{"compound": "Sc5GeTe5", "space_group": "C2/m", "method": "r2SCAN+rVV10", "field gradient Vzz (Ge) [×10²¹ V/m²]": 4.70, "field gradient's asymmetry (Ge)": 0.20, "quadrupole coupling size (Ge) [MHz]": 22.3, "highest NQR line (Ge) [MHz]": 3.70}
{"compound": "MgPt2In3", "space_group": "Pmc21", "method": "DFT-r2SCAN", "field gradient Vzz (Mg) [×10²¹ V/m²]": 2.54, "field gradient's asymmetry (Mg)": 0.12, "quadrupole coupling size (Mg) [MHz]": 12.2, "highest NQR line (Mg) [MHz]": 3.66}
{"compound": "Ca3PtSn3Bi2", "space_group": "P-62m", "method": "r2SCAN+rVV10", "field gradient Vzz (Bi) [×10²¹ V/m²]": -71.5, "field gradient's asymmetry (Bi)": 0.00, "quadrupole coupling size (Bi) [MHz]": 729, "highest NQR line (Bi) [MHz]": 122}
{"compound": "ordered RbAuSe0.5S0.5", "space_group": "Amm2", "method": "r2SCAN+rVV10", "field gradient Vzz (Se) [×10²¹ V/m²]": -26.9, "field gradient's asymmetry (Se)": 0.12, "field gradient Vzz (S) [×10²¹ V/m²]": -12.1, "field gradient's asymmetry (S)": 0.12, "quadrupole coupling size (S) [MHz]": 20.3, "highest NQR line (S) [MHz]": 10.2}
{"compound": "Hf3AlCN", "space_group": "P-3m1", "method": "DFT-r2SCAN", "field gradient Vzz (N) [×10²¹ V/m²]": -0.59, "field gradient's asymmetry (N)": 0.00, "quadrupole coupling size (N) [MHz]": 0.294, "highest NQR line (N) [MHz]": 0.220}
{"compound": "HoCuS2", "space_group": "Pnma", "method": "DFT-r2SCAN", "field gradient Vzz (Cu) [×10²¹ V/m²]": -3.03, "field gradient's asymmetry (Cu)": 0.04, "quadrupole coupling size (Cu) [MHz]": 16.1, "highest NQR line (Cu) [MHz]": 8.06}
{"compound": "Y2Ir4GaGe3", "space_group": "P-4m2", "method": "DFT-r2SCAN", "field gradient Vzz (Y) [×10²¹ V/m²]": 3.08, "field gradient's asymmetry (Y)": 0.20, "field gradient Vzz (Ga) [×10²¹ V/m²]": -2.63, "field gradient's asymmetry (Ga)": 0.00, "quadrupole coupling size (Ga) [MHz]": 10.9, "highest NQR line (Ga) [MHz]": 5.45}
{"compound": "CoNbO4", "space_group": "C2/m", "method": "r2SCAN+U", "field gradient Vzz (Co) [×10²¹ V/m²]": 3.45, "field gradient's asymmetry (Co)": 0.42, "quadrupole coupling size (Co) [MHz]": 35.0, "highest NQR line (Co) [MHz]": 7.37, "field gradient Vzz (Nb) [×10²¹ V/m²]": 2.65, "field gradient's asymmetry (Nb)": 0.22}
{"compound": "Sc6SnSe4", "space_group": "Cmcm", "method": "DFT-r2SCAN", "field gradient Vzz (Sn) [×10²¹ V/m²]": -3.80, "field gradient's asymmetry (Sn)": 0.52}
{"compound": "W6Mo", "space_group": "R-3", "method": "DFT-r2SCAN", "field gradient Vzz (W) [×10²¹ V/m²]": 1.41, "field gradient's asymmetry (W)": 0.07, "field gradient Vzz (Mo) [×10²¹ V/m²]": 1.04, "field gradient's asymmetry (Mo)": 0.00, "quadrupole coupling size (Mo) [MHz]": 0.552, "highest NQR line (Mo) [MHz]": 0.166}
{"compound": "TaNb2In", "space_group": "P4/mmm", "method": "DFT-r2SCAN", "field gradient Vzz (Ta) [×10²¹ V/m²]": -8.33, "field gradient's asymmetry (Ta)": 0.00, "quadrupole coupling size (Ta) [MHz]": 639, "highest NQR line (Ta) [MHz]": 137, "field gradient Vzz (Nb) [×10²¹ V/m²]": -8.15, "field gradient's asymmetry (Nb)": 0.54}
{"compound": "skutterudite EuRu4Sb12", "method": "DFT-r2SCAN", "field gradient Vzz (Eu) [×10²¹ V/m²]": 0.00, "field gradient Vzz (Ru) [×10²¹ V/m²]": 5.89, "field gradient's asymmetry (Ru)": 0.00, "quadrupole coupling size (Ru) [MHz]": 65.6, "highest NQR line (Ru) [MHz]": 19.7, "field gradient Vzz (Sb) [×10²¹ V/m²]": -18.4}
{"compound": "Fe2MnGa", "space_group": "I4/mmm", "method": "DFT-r2SCAN", "field gradient Vzz (Ga) [×10²¹ V/m²]": -0.90, "field gradient's asymmetry (Ga)": 0.00, "quadrupole coupling size (Ga) [MHz]": 3.72, "highest NQR line (Ga) [MHz]": 1.86}
{"compound": "Sr6YSc(BO3)6", "space_group": "R-3", "method": "DFT-r2SCAN", "field gradient Vzz (Sr) [×10²¹ V/m²]": -4.60, "field gradient's asymmetry (Sr)": 0.75, "quadrupole coupling size (Sr) [MHz]": 33.9, "highest NQR line (Sr) [MHz]": 5.39, "field gradient Vzz (Y) [×10²¹ V/m²]": -2.84, "field gradient's asymmetry (Y)": 0.00}
{"compound": "GaPO2S2", "space_group": "P1", "method": "DFT-r2SCAN", "field gradient Vzz (Ga) [×10²¹ V/m²]": -3.70, "field gradient's asymmetry (Ga)": 0.69, "quadrupole coupling size (Ga) [MHz]": 15.3, "highest NQR line (Ga) [MHz]": 8.24, "field gradient Vzz (P) [×10²¹ V/m²]": 1.20, "field gradient's asymmetry (P)": 0.96}
{"compound": "CuNi2Fe3(PO4)6", "space_group": "R3", "method": "r2SCAN+U", "field gradient Vzz (Cu) [×10²¹ V/m²]": 1.37, "field gradient's asymmetry (Cu)": 0.00, "quadrupole coupling size (Cu) [MHz]": 7.27, "highest NQR line (Cu) [MHz]": 3.63}
{"compound": "VW6Mo", "space_group": "Cmmm", "method": "DFT-r2SCAN", "field gradient Vzz (V) [×10²¹ V/m²]": 0.15, "field gradient's asymmetry (V)": 0.01, "quadrupole coupling size (V) [MHz]": 0.188, "highest NQR line (V) [MHz]": 0.040, "field gradient Vzz (Mo) [×10²¹ V/m²]": -0.27, "field gradient's asymmetry (Mo)": 0.40}
{"compound": "CoPa2ZrS5", "space_group": "Cmc21", "method": "DFT-r2SCAN", "field gradient Vzz (Co) [×10²¹ V/m²]": 3.66, "field gradient's asymmetry (Co)": 0.15, "quadrupole coupling size (Co) [MHz]": 37.2, "highest NQR line (Co) [MHz]": 7.95, "field gradient Vzz (Zr) [×10²¹ V/m²]": 2.73, "field gradient's asymmetry (Zr)": 0.02}
{"compound": "Gd(NO3)3", "space_group": "P21/c", "method": "r2SCAN+rVV10", "field gradient Vzz (Gd) [×10²¹ V/m²]": -6.56, "field gradient's asymmetry (Gd)": 0.67, "quadrupole coupling size (Gd) [MHz]": 201, "highest NQR line (Gd) [MHz]": 108}
{"compound": "Ca2ZnSb2", "space_group": "Cmc21", "method": "r2SCAN+rVV10", "field gradient Vzz (Zn) [×10²¹ V/m²]": 2.04, "field gradient's asymmetry (Zn)": 0.70, "quadrupole coupling size (Zn) [MHz]": 6.02, "highest NQR line (Zn) [MHz]": 1.67}
{"compound": "IrCu2Zn", "space_group": "P4/mmm", "method": "DFT-r2SCAN", "field gradient Vzz (Cu) [×10²¹ V/m²]": 3.98, "field gradient's asymmetry (Cu)": 0.34, "quadrupole coupling size (Cu) [MHz]": 21.2, "highest NQR line (Cu) [MHz]": 10.8, "field gradient Vzz (Zn) [×10²¹ V/m²]": 5.78, "field gradient's asymmetry (Zn)": 0.00}
{"compound": "Zr2Pd3Au2", "space_group": "C2/m", "method": "DFT-r2SCAN", "field gradient Vzz (Zr) [×10²¹ V/m²]": -2.20, "field gradient's asymmetry (Zr)": 0.14, "quadrupole coupling size (Zr) [MHz]": 9.35, "highest NQR line (Zr) [MHz]": 2.79}
{"compound": "ZrPdZn2", "space_group": "Cmcm", "method": "DFT-r2SCAN", "field gradient Vzz (Zr) [×10²¹ V/m²]": 3.31, "field gradient's asymmetry (Zr)": 0.30, "quadrupole coupling size (Zr) [MHz]": 14.1, "highest NQR line (Zr) [MHz]": 4.16, "field gradient Vzz (Pd) [×10²¹ V/m²]": 6.34, "field gradient's asymmetry (Pd)": 0.68}
{"compound": "Pt6AlGe", "space_group": "P4/mmm", "method": "DFT-r2SCAN", "field gradient Vzz (Al) [×10²¹ V/m²]": -0.15, "field gradient's asymmetry (Al)": 0.00, "quadrupole coupling size (Al) [MHz]": 0.516, "highest NQR line (Al) [MHz]": 0.155, "field gradient Vzz (Ge) [×10²¹ V/m²]": 0.87, "field gradient's asymmetry (Ge)": 0.00}
{"compound": "AgCrPuO6", "space_group": "P-31c", "method": "r2SCAN+U", "field gradient Vzz (O) [×10²¹ V/m²]": -4.92, "field gradient's asymmetry (O)": 0.34, "quadrupole coupling size (O) [MHz]": 3.05, "highest NQR line (O) [MHz]": 0.894}
{"compound": "Y12Ru3In2", "space_group": "I4/mmm", "method": "DFT-r2SCAN", "field gradient Vzz (In) [×10²¹ V/m²]": -13.4, "field gradient's asymmetry (In)": 0.04, "quadrupole coupling size (In) [MHz]": 250, "highest NQR line (In) [MHz]": 41.7}
{"compound": "CaAu3Ga2", "space_group": "P63/mmc", "method": "DFT-r2SCAN", "field gradient Vzz (Ca) [×10²¹ V/m²]": -0.51, "field gradient's asymmetry (Ca)": 0.00, "quadrupole coupling size (Ca) [MHz]": 0.503, "highest NQR line (Ca) [MHz]": 0.108, "field gradient Vzz (Ga) [×10²¹ V/m²]": 7.27, "field gradient's asymmetry (Ga)": 0.00}
{"compound": "SrIn2TiF8", "space_group": "P2/m", "method": "r2SCAN+U+rVV10", "field gradient Vzz (Sr) [×10²¹ V/m²]": 6.84, "field gradient's asymmetry (Sr)": 0.39, "quadrupole coupling size (Sr) [MHz]": 50.4, "highest NQR line (Sr) [MHz]": 8.30, "field gradient Vzz (In) [×10²¹ V/m²]": 7.80, "field gradient's asymmetry (In)": 0.30}
{"compound": "ZrZn4", "space_group": "Imma", "method": "DFT-r2SCAN", "field gradient Vzz (Zr) [×10²¹ V/m²]": -5.13, "field gradient's asymmetry (Zr)": 0.09, "quadrupole coupling size (Zr) [MHz]": 21.8, "highest NQR line (Zr) [MHz]": 6.53}
{"compound": "Ca2Nb2O7", "space_group": "C2/m", "method": "DFT-r2SCAN", "field gradient Vzz (Ca) [×10²¹ V/m²]": -1.55, "field gradient's asymmetry (Ca)": 0.79, "quadrupole coupling size (Ca) [MHz]": 1.53, "highest NQR line (Ca) [MHz]": 0.305, "field gradient Vzz (Nb) [×10²¹ V/m²]": 6.30, "field gradient's asymmetry (Nb)": 0.47}
{"compound": "Nb2Fe3Pt", "space_group": "P63/mmc", "method": "DFT-r2SCAN", "field gradient Vzz (Nb) [×10²¹ V/m²]": 3.19, "field gradient's asymmetry (Nb)": 0.00, "quadrupole coupling size (Nb) [MHz]": 24.7, "highest NQR line (Nb) [MHz]": 4.12, "field gradient Vzz (Fe) [×10²¹ V/m²]": -3.56, "field gradient's asymmetry (Fe)": 0.95}
{"compound": "bismuth antimonate", "space_group": "Cmcm", "method": "DFT-r2SCAN", "field gradient Vzz (Bi) [×10²¹ V/m²]": -27.8, "field gradient's asymmetry (Bi)": 0.32, "quadrupole coupling size (Bi) [MHz]": 284, "highest NQR line (Bi) [MHz]": 46.9, "field gradient Vzz (Sb) [×10²¹ V/m²]": 3.45, "field gradient's asymmetry (Sb)": 0.62}